compound	space group	case	method	remark	result
trigonal C4 Si1 Ta2 W1	P3m1	+1.6% biaxial strain parallel to (0001), zero out-of-plane strain	DFT-PBEsol	-	lowest optical phonon frequency at Γ (imaginary shown as negative) 56.54 cm^-1
SbTe3Se2	Pm	-	PET-OMAD-S (machine-learned potential)	-	bulk modulus 44 GPa
orthorhombic ordered Mg1.5Zn0.5Cu	Cmmm	-	PET-OMat-S (machine-learned potential)	without LO-TO splitting	highest optical phonon frequency at Γ 274 cm^-1
LiCaCoH6	F-43m	-2% biaxial strain in the (110) plane	DFT-HSE06	-	theoretical minimum vertical band gap 4.497 eV
tetragonal MgCN2 (magnesium cyanamide)	I-4m2	-	DFT-r2SCAN	without LO-TO splitting	highest optical phonon frequency at Γ 2130 cm^-1
monoclinic Ca1 Fe1 O8 S2	C2/m	-	MACE-MPA-0 (machine-learned potential)	-	volume per atom 13.4 Å^3/atom
trigonal Cd1 Hg1 Te3 Zn1	P3m1	-	PET-MAD-S 1.6 (machine-learned potential)	-	C44 14.01 GPa; Hill-averaged Poisson ratio 0.331; polycrystalline longitudinal elastic wave velocity v_l 3.113 km s⁻¹; polycrystalline transverse sound velocity 1.563 km s⁻¹; Debye temperature from elastic wave velocities 162.7 K
rhombohedral Al2 As4 In3 P1	R3m	-	WC	doubtful: it includes the strain energy of another functional's geometry	formation energy -0.29 eV/atom
trigonal As2 Sr1 Zn2	P-3m1	-	DFT-r2SCAN	-	volume per atom 22.4 Å^3/atom
cubic Al1 Cu1 Ti1 Zn1	F-43m	-	DFT-HSE06	-	theoretical energy gap 0.00 eV
orthorhombic Ca1 S1 Se1 Sn1	Pmm2	-	PET-MAD-S 1.6 (machine-learned potential)	-	bulk modulus 46 GPa
VTaCSe2	P3m1	-	HSE06+D3(BJ)	-	volume per atom 14.9 Å^3/atom